DFT results

1. Ga5P3Sb2 in Imm2, Sn substituting for P (site 1 of 2), 1 in 9: r2SCAN+SOC theoretical widest gap near the Fermi level 0.478 eV, theoretical gap between filled and empty levels 0.000 eV
2. BBe2F2FrO3 in R32: TASK theoretical widest gap near the Fermi level 8.785 eV, theoretical gap between filled and empty levels 8.785 eV
3. YAgS2 in P3m1, Zn substituting for Ag, 1 in 9: hybrid DFT (HSE06) theoretical widest gap near the Fermi level 3.103 eV, theoretical gap between filled and empty levels 0.000 eV
4. I2Na4O in I4/mmm, Te on the I site, 1 in 10: hybrid DFT (HSE06) theoretical widest gap near the Fermi level 3.240 eV, theoretical gap between filled and empty levels 0.000 eV, net spin moment of the cell 1 μB, largest spin moment on one atom 0.336 μB